DFT results

r2SCAN meta-GGA predicts that an O atom (bonded to 1 In, 2 Ga and 1 Zn; 2.80 Å from the defect) at an O vacancy (charge 0; the missing O was bonded to 3 In; nearest metals In at 1.7 Å, In at 2.1 Å, In at 2.4 Å, Ga at 2.9 Å and Ga at 3.5 Å) in amorphous InGaZnO4 cooled from the melt at 3 K/ps (remark: such values missed their lab check; a learned potential made the glass) has a ¹⁷O quadrupole coupling constant (C_Q) of 5.55 MHz and an EFG tensor asymmetry of 0.50.